First-principles data

Cu (space group Fm3̄m, no. 225), random distribution of Ru on the Cu sublattice, concentration of 12.0 per 100 host sites | r²SCAN on PBEsol geometries | estimated relative weight of Cu states in the Fermi-level PDOS: 51 % | estimated relative weight of Ru states in the Fermi-level PDOS: 49 %
Al (space group Fm-3m), randomly placed I atoms on Al sites, 2.9 per 100 lattice sites | r²SCAN on PBEsol geometries (remark: many defects may have changed form on relaxing; a cell changed shape, which a film might not allow) | estimated relative weight of Al states in the Fermi-level PDOS: 94 % | estimated relative weight of I states in the Fermi-level PDOS: 6 %
Al₃Ti (space group I4/mmm, no. 139), random distribution of Cl on the Al sublattice, D0₂₂ structure, 6.2 defects per 100 lattice sites, i.e. 8% of the Al sublattice | r²SCAN on PBEsol geometries | estimated relative weight of Ti states in the Fermi-level PDOS: 86 % | estimated relative weight of Al states in the Fermi-level PDOS: 11 % | estimated relative weight of Cl states in the Fermi-level PDOS: 4 %
W (space group Im3̄m, no. 229), random distribution of Ru on the W sublattice, concentration of 12.0 per 100 host sites | r²SCAN on PBEsol geometries | estimated relative weight of W states in the Fermi-level PDOS: 76 % | estimated relative weight of Ru states in the Fermi-level PDOS: 24 %
amorphous Ru60Ta15N25, melt-quenched | r²SCAN on PBEsol geometries (remark: its elements have begun to separate, so it may depend on the cell's size; a learned potential made the glass) | approximate ruthenium share of the summed partial densities of states at the Fermi energy: 88 % | approximate tantalum share of the summed partial densities of states at the Fermi energy: 9 % | approximate nitrogen share of the summed partial densities of states at the Fermi energy: 4 %